Simulation summary

Crystal  Method  Energy from the start [eV]
Si: silicon with 4 C added, structure 65c8a6  r2SCAN  -6.27